When the (110) facet of tetragonal ordered Mg<sub>2.5</sub>Zn<sub>0.5</sub>Ga<sub>2</sub> (space group P4/mmm, tetragonal) (4.7 Å film) is calculated with r2SCAN+SOC, the work function is 3.96 eV.
We ran PBEsol on the (100) surface of BaPtSi3 (space group I4mm) (6.6 Å film) and found that its work function is 3.72 eV.
When the (100) facet of tetragonal La<sub>4</sub>OSn<sub>2</sub> (space group I4/mmm, tetragonal) (9.6 Å film) is calculated with LDA, the work function is 2.82 eV.
When a thin (100)-oriented layer of Ga<sub>3</sub>Pd (about 8 Å thick, with Si for the outermost Ga) is calculated with PBEsol, the work function is 4.68 eV.
We ran HISS on the (0001) facet of rhombohedral Ni<sub>2</sub>PtSn<sub>4</sub> (space group R-3m, rhombohedral) (8.9 Å film) (remark: doubtful) and found that its work function is 3.89 eV.
When the (010) surface of HfTa2MoC4 (space group C2/m) (4.7 Å film) is calculated with WC, the work function is 4.19 eV.
When a thin (001)-oriented layer of CoFeNi (about 11 Å thick (on the ordered crystal's own axes), with Al for the outermost Fe) is calculated with HISS (remark: doubtful: the cells may be in different spin or electronic states, so their differences needn't come from the stated change), the work function is 4.05 eV.
We ran BEEF-vdW on the (110) facet of tetragonal Fe<sub>3</sub>Hf<sub>4</sub>Mn (space group P4/mmm, tetragonal) (11.0 Å film) and found that its work function is 4.49 eV.
We ran HSEsol on the (311) facet of cubic IrSn<sub>2</sub> (space group Fm-3m, cubic) (9.6 Å film) and found that its work function is 4.79 eV.
When the (110) facet of full-Heusler GeRu<sub>2</sub>Ti (8.5 Å film) is calculated with r2SCAN+SOC, the work function is 4.34 eV.
We ran PBEsol on the (100) facet of tetragonal BiNY<sub>2</sub> (space group P4/nmm, tetragonal) (6.8 Å film) and found that its work function is 3.37 eV.
When the (0001) facet of trigonal Pd<sub>2</sub>Se<sub>3</sub>Sn (space group P-3m1, trigonal) (5.0 Å film) is calculated with r2SCAN+SOC, the work function is 4.37 eV.
When the (110) facet of cubic MnPd<sub>2</sub>Sn (space group Fm-3m, cubic) (8.9 Å film) is calculated with r2SCAN, the work function is 4.40 eV.
When a thin (10-10)-oriented layer of CuHf<sub>6</sub>Te<sub>2</sub> (about 13 Å thick (on the ordered crystal's own axes)) is calculated with PBEsol, the work function is 3.77 eV.
We ran AM05 on the (11-20) facet of hexagonal CTi<sub>2</sub>V (space group P6<sub>3</sub>/mmc, hexagonal) (7.3 Å film) and found that its work function is 2.82 eV.
We ran PBEsol on a thin (100)-oriented layer of IrNi<sub>4</sub> (about 8 Å thick ({310} on the underlying cubic axes), with Cu for the outermost Ni) and found that its work function is 4.91 eV.
We ran r2SCAN+SOC on the (110) facet of tetragonal Ir<sub>4</sub>RuY<sub>5</sub> (space group P4/mmm, tetragonal) (4.8 Å film) and found that its work function is 3.25 eV.
When the (0001) surface of MoPt3Pd3 (space group P63/m) (9.0 Å film) is calculated with r2SCAN, the work function is 5.20 eV.
We ran r2SCAN on the (110) facet of orthorhombic Fe<sub>4</sub>Ni<sub>5</sub>Pd (space group Pmmm, orthorhombic) (8.2 Å film) and found that its work function is 4.89 eV.
We ran HSE06 on the (110) facet of cubic InNiPdY (space group F-43m, cubic) (4.6 Å film) and found that its work function is 3.10 eV.
We ran r2SCAN on the (110) facet of cubic Cu<sub>2</sub>HfIn (space group Fm-3m, cubic) (8.9 Å film) and found that its work function is 4.59 eV.
When substitutional Sb on the Te site (Sb<sub>Te</sub>) (site 2 of 4) in a sheet of MoTaTe<sub>4</sub> (1 in 24) is calculated with r2SCAN (remark: doubtful), the work function is 5.03 eV.
We ran r2SCAN+SOC on the (110) facet of tetragonal CaIr<sub>3</sub>Ti<sub>2</sub> (space group P4/mmm, tetragonal) (8.6 Å film) and found that its work function is 3.95 eV.
We ran MS-B86bl on the (111) facet of L12 AgCu<sub>3</sub> (space group Pm-3m, cubic) (4.3 Å film) (remark: doubtful) and found that its work function is 4.55 eV.
We ran PBEsol on the (100) facet of tetragonal B<sub>4</sub>Sc (space group P4/mbm, tetragonal) (13.8 Å film) and found that its work function is 4.34 eV.
When the (100) facet of tetragonal Ge<sub>2</sub>Y<sub>3</sub> (space group P4/mbm, tetragonal) (7.5 Å film) is calculated with PBEsol, the work function is 3.11 eV.
When the (010) facet of monoclinic ordered Hf<sub>0.5</sub>Zr<sub>1.5</sub>S<sub>3</sub> (space group C2/m, monoclinic) (16.0 Å film) is calculated with PBEsol, the work function is 4.13 eV.
When the (110) facet of tetragonal Pd<sub>2</sub>TaZn (space group P4/mmm, tetragonal) (4.0 Å film) is calculated with r2SCAN, the work function is 4.38 eV.
When a thin (11-20)-oriented layer of CoNi<sub>2</sub>Pt<sub>2</sub>Si<sub>4</sub> (about 8 Å thick) is calculated with N12, the work function is 4.69 eV.
When the (110) facet of tetragonal Pd<sub>3</sub>Pt<sub>5</sub> (space group P4/mmm, tetragonal) (3.9 Å film) is calculated with PBEsol, the work function is 5.62 eV.
We ran PBEsol on the (001) surface of Sc2GeTe4 (space group P-1) (6.4 Å film) and found that its work function is 5.37 eV.
When the (100) facet of tetragonal Ba<sub>4</sub>Ca<sub>5</sub>Sr<sub>4</sub> (space group I4/m, tetragonal) (7.4 Å film) is calculated with r2SCAN+D3(BJ), the work function is 2.32 eV.